Computed values

TaSn2 [P6222], (11-20) slab, slab thickness = 3.6 Å by r2SCAN → workfunction 4.29 eV
LaPdIn2 [Cmcm], (001) slab, slab thickness = 14.9 Å by mBEEF → workfunction 4.01 eV
β-MoB [Cmcm], (100) surface, 7.8 Å film by vdW-DF3-opt2 → workfunction 4.69 eV
211 MAX phase Ta2AlC, (10-10) slab, slab thickness = 13.3 Å by HSEsol+SOC → workfunction 4.29 eV